First-principles data

r²SCAN+rVV10 predicts that CsLiCl2 (space group I-4m2) has a density of 3.24 g/cm³ and a cohesive energy of 3.45 eV/atom.